At the HISS + transition-state theory with a kT/h prefactor level, O-vacancy defect near the interface of an amorphous HfO2 film on amorphous InGaZnO4 (6.7 Å into the amorphous InGaZnO4 from interface 2, total charge 0, reaction: the O vacancy + H2 → 2 H on its cations) (remark: one path at one site in one model; may include a change elsewhere in the stack; the products have a lower arrangement; not checked against measurements) shows a log10 of the zero-point-corrected reverse rate per second (at 125 °C) of -0.2 and a log10 of the zero-point-corrected reverse rate per second (at 400 °C) of 5.4.
At the r²SCAN + transition-state theory with a kT/h prefactor level, O-vacancy defect near the interface of an amorphous HfO2 film on amorphous SiO2 (1.5 Å into the amorphous SiO2 from interface 1, total charge 0, reaction: the O vacancy + H2 → 2 H on its cations) (remark: one path at one site in one model; the H2 is bound to the site; not checked against measurements) shows a log10 of the zero-point-corrected reverse rate per second (at 125 °C) of 3.3 and a log10 of the zero-point-corrected reverse rate per second (at 400 °C) of 7.5.
At the HISS + transition-state theory with a kT/h prefactor level, an O vacancy near the interface of amorphous La2O3 on amorphous SiO2 (1.8 Å into the amorphous La2O3 from interface 1, total charge 0, reaction: the O vacancy + H2 → 2 H on its cations) (remark: one path at one site in one model; the products have a lower arrangement; a lower spin state wasn't relaxed; not checked against measurements) shows a log10 of the zero-point-corrected reverse rate per second (at 125 °C) of -23.8 and a log10 of the zero-point-corrected reverse rate per second (at 400 °C) of -8.5.
At the HISS + transition-state theory with a kT/h prefactor level, host O atom near the interface of a-Al2O3 on a-InGaZnO4 (2.5 Å into the amorphous InGaZnO4 from interface 2, total charge +1, reaction: O-H → H on another O, sought towards the channel's middle) (remark: one path at one site in one model; not checked against measurements) shows a log10 of the zero-point-corrected reverse rate per second (at 125 °C) of 5.9 and a log10 of the zero-point-corrected reverse rate per second (at 400 °C) of 9.0.
At the HISS + transition-state theory with a kT/h prefactor level, a Si dangling bond (backed by two Si and one Ge, a centre of the Pb family) near the interface of SiO2 on Si0.75Ge0.25(001) strained to Si (0.9 Å into the Si0.75Ge0.25 from interface 1, total charge 0, reaction: Si-H → bare Si + H in a nearby bond) (remark: one path at one site in one model; more than one step, with one saddle converged; the products have a lower arrangement; the same calculation in HSE06 missed its lab check) shows a log10 of the zero-point-corrected reverse rate per second (at 125 °C) of 5.3 and a log10 of the zero-point-corrected reverse rate per second (at 400 °C) of 8.6.
At the HSE06 + transition-state theory with a kT/h prefactor level, a Si dangling bond (three O back bonds) near the SiO2/Si(001) interface (model 2) (2.6 Å into the amorphous SiO2 from interface 1, total charge 0, reaction: Si-H → bare Si + H on a nearby anion) (remark: one path at one site in one model; the products have a lower arrangement; this method missed its lab check) shows a log10 of the zero-point-corrected reverse rate per second (at 125 °C) of 3.6 and a log10 of the zero-point-corrected reverse rate per second (at 400 °C) of 7.6.
According to r²SCAN + transition-state theory with a kT/h prefactor, N-vacancy defect near the interface between Al2O3 and Al0.25Ga0.75N(0001) (4.0 Å into the Al0.25Ga0.75N from interface 1, the Ga face, (0001), of Al0.25Ga0.75N against Al2O3, total charge +2, reaction: H in the N vacancy → the vacancy + H on a nearby anion) (remark: one path at one site in one model; the products have a lower arrangement; not checked against measurements) has a log10 of the zero-point-corrected reverse rate per second (at 125 °C) of 6.1 and a log10 of the zero-point-corrected reverse rate per second (at 400 °C) of 9.1.
According to HISS + transition-state theory with a kT/h prefactor, trivalent Si center back-bonded to two Si atoms and one O atom near the interface of Si(001)/SiO2/HfO2 (0.5 Å into the Si from interface 4, the lower (001) face of Si against SiO2, total charge 0, reaction: Si-H + H′2 → Si-H′ + HH′) (remark: one path at one site in one model; the same calculation in HSE06 missed its lab check) has a log10 of the zero-point-corrected reverse rate per second (at 125 °C) of -17.7 and a log10 of the zero-point-corrected reverse rate per second (at 400 °C) of -5.0.